Simulation summary

We ran PBEsol on Hf on the Zr site in YZr$_{2}$N$_{3}$ (P$\bar{3}$m1, #164) (1 in 8) and found that its density of states within about 0.4 eV of the Fermi energy is 0.280 states/eV per atom.
When TaWRu$_{6}$ (P4/mmm, #123) is calculated with r2SCAN, the density of states within about 0.4 eV of the Fermi energy is 0.977 states/eV per atom.
When Si on the Al site in CaAu$_{8}$Al$_{4}$ (C2/m, #12) (1 in 8) is calculated with r²SCAN+D3(BJ)-ATM, the ΔE$_{sub}$ is 1.25 eV.
We ran EAM (force field) on the (110) surface of TaMo (I4/mmm) (8.0 Å film) and found that its specific surface energy is 2.50 J m⁻².
When the SrHN (001) surface (Cmcm, #63) (13.6 Å film) is calculated with TM, the specific surface energy is 0.43 J m⁻².
When CuCd$_{2}$GaTe$_{2}$S$_{2}$ (C2, #5) is calculated with PET-OMat-S (machine-learned potential), the ΔE$_{f}$ is -0.45 eV atom⁻¹.
We ran EAM (force field) on Cu$_{8}$Ti$_{2}$Pt (C2/m, #12) and found that its mean atomic volume is 12.8 A^3/atom.
When Ag$_{3}$Pd$_{3}$Cd$_{2}$ (Fmmm, #69) is calculated with LDA (remark: doubtful: it includes the strain energy of another functional's geometry), the mixing energy relative to Ag$_{3}$Cd and Pd$_{3}$Cd in the Pm$\bar{3}$m structure is -84.83 meV atom⁻¹.
We ran MACE-MPA-0 (machine-learned potential) on Zr on the Y site in La$_{2}$YSnN (P2/m, #10) (1 in 6) and found that its ΔE$_{sub}$ is 0.65 eV.
We ran PBEsol on the (10-11) surface of Ti2N (P-31m) (6.5 Å film) and found that its specific surface energy is 2.51 J m⁻².
We ran r2SCAN on a neutral Ta-on-Mn antisite defect (site 3 of 5) in TaMn$_{3}$ (P3m1, #156) (36-atom cell) (remark: not the ground state; doubtful) and found that its largest local spin magnetic moment μ$_{spin}$ is 3.543 Bohr magnetons.
When Au$_{4}$SiO$_{4}$ (P4$_{2}$/n, #86) is calculated with PBEsol, the mean atomic volume is 14.8 A^3/atom.
We ran HSE03 on a thin (010)-oriented layer of Sc$_{3}$Sb$_{2}$Te (about 12 Å thick ({110} on the underlying cubic axes)) (remark: doubtful) and found that its E$_{vac}$ − E$_{F}$ is 3.99 eV.
We ran PBEsol on TaMn$_{5}$ (Cmmm, #65) and found that its mean atomic volume is 11.9 A^3/atom.
When NbWO$_{5}$ (C2/c, #15) is calculated with PBEsol+DMFT, the maximum dynamically screened moment of a d shell in the paramagnetic state is 0.087 Bohr magnetons, the maximum equal-time d-shell moment is 1.395 Bohr magnetons and the mass enhancement factor is 1.026.
When the (10-10) surface of LuCuAl (P-62m) (18.1 Å film) is calculated with HSE06, the E$_{vac}$ − E$_{F}$ is 3.47 eV.
When the (100) surface of La2Ni2Sn (P4/mbm) (7.5 Å film) is calculated with PBEsol (remark: doubtful), the density of states within about 0.2 eV of the Fermi energy is 0.743 states/eV per atom.
When a neutral N interstitial in HfWZn4 (F-43m) (24-atom cell) is calculated with r2SCAN, the largest host-atom relaxation distance is 0.328 Å.
When Li on the Zn site in Sr$_{2}$ZnIn$_{2}$ (C2/m, #12) (1 in 6) is calculated with r²SCAN+D3(BJ), the density of states within about 0.4 eV of the Fermi energy is 0.638 states/eV per atom.
We ran PBEsol on the Sc$_{4}$HfN$_{5}$ (010) surface (Immm, #71) (6.7 Å film) (remark: doubtful) and found that its E$_{vac}$ − E$_{F}$ is 2.48 eV.
We ran PBEsol on Ir$_{3}$Rh$_{3}$Pt (R$\bar{3}$, #148) and found that its mean atomic volume is 13.9 A^3/atom.
When the Ag$_{3}$Cu (100) surface (P4/nmm, #129) (4.3 Å film) is calculated with PBEsol (remark: doubtful), the E$_{vac}$ − E$_{F}$ is 4.39 eV.
When the In$_{4}$PAs$_{3}$ (10$\bar{1}$0) surface (R$\bar{3}$m, #166) (3.4 Å film) is calculated with LDA (remark: doubtful), the density of states within about 0.2 eV of the Fermi energy is 0.441 states/eV per atom.
When BaTi4S8 (R-3m) is calculated with HSE06, the density of states within about 0.4 eV of the Fermi energy is 0.383 states/eV per atom, the shear modulus (VRH average) is 27.90 GPa, the Young's modulus E in the Hill approximation is 69.49 GPa, the second-order elastic constant C$_{11}$ is 121.6 GPa, the second-order elastic constant C$_{12}$ is 26.01 GPa and the second-order elastic constant C$_{13}$ is 17.88 GPa.